## β-quartz silicon dioxide
PBE results
electron effective mass: 0.52 m_e
measured: SiO2 (amorphous): electron mass 0.5 m_e (film, tunnelling effective mass, thermally grown thin oxide, Fowler-Nordheim tunnelling)

## InScPI in P4mm
rev-vdW-DF2 results
remark: doubtful
density of states within about 0.2 eV of the Fermi level: 0.099 states/eV per atom

## Ba1 O1 Se1 Zn1 in Pm, -3% biaxial strain in the (001) plane
PBE results
longest distance from Zn to its first shell of neighbours: 2.054 Å
strain normal to the (001) plane: 3.162 %

## Al3 As1 P2 in P3m1
HSE03 results
computed band gap: 1.89 eV

## B1 Ga1 P2 in R3m
PET-OMat-S (machine-learned potential) results
bulk modulus: 104 GPa

## ordered Hf0.25Zr0.25Ti0.5Si in Pm
r2SCAN+rVV10 results
density of states within about 0.2 eV of the Fermi level: 0.264 states/eV per atom

## LaYO3 in Cm, +2% biaxial strain in the (001) plane
LDA results
remark: doubtful
hole mass (harmonic mean over directions): 1.570 m_e

## Cu2 F7 Li1 V1 in C2/c
PBE+U results
formation energy: -2.47 eV/atom

## molybdenum trisulphide (MoS3), 2D sheet
r2SCAN+rVV10 results
electron affinity: 5.46 eV

## MoW3S2Se6 in Pm
PBE+D3(BJ) results
volume: 19.1 Å³/atom

## Ga1 I1 Mn1 Se2 in P2/m
PBE results
largest spin moment on one atom: 4.408 μB

## ordered CdScIn0.5Ga0.5O4 in C2/m, -1% biaxial strain in the (010) plane
rev-vdW-DF2 results
electron effective mass: 0.25 m_e

## Al1 B1 N2 in Imm2
HSE06 results
computed smallest direct gap: 3.998 eV

## Co1 Ni4 Si10 in R-3m
MACE-MPA-0 (machine-learned potential) results
shear modulus (Hill average): 55.78 GPa
Young's modulus (Hill average): 151.1 GPa
elastic constant C11: 255.5 GPa
elastic constant C12: 136.9 GPa
elastic constant C13: 127.9 GPa
elastic constant C33: 265.7 GPa

## SrAg4AsSb in R3m, -2.4% uniaxial strain along [0001]
PET-OMAD-S (machine-learned potential) results
energy relative to the unstrained cell: 2.750 meV/atom
uniaxial stress, positive in tension: -1.760 GPa

## rock-salt zirconium mononitride
TPSS results
formation energy: -1.86 eV/atom
measured: formation enthalpy -87 kcal/mol (298 K)